Computed values

formula  system  theory  remark  relative energy of the parent bulk polymorph, referenced to bulk monoclinic P21/c [meV per cation]
unsupported (011) nanosheet comprising 10 cationic layers of orthorhombic Pca21-ZrO2  bulk P ∥ c, clean slab  PBEsol on r2SCAN+rVV10 geometries  not checked against measurements  52.3
a free-standing (011) film of 8 cation layers cut from polar orthorhombic (Pca21) HfO2  polar axis c, bare  HSE06 on r2SCAN+rVV10 geometries  not checked against measurements  72.4
unsupported (001) nanosheet comprising 3 cationic layers of orthorhombic Pca21-Hf0.5Zr0.5O2  polarization along c, alternating Hf and Zr planes, 1×2 supercell, 1 O²⁻ moved from the negative to the positive surface per 53 Å² cell  HSE06 on r2SCAN+rVV10 geometries  not checked against measurements  67.1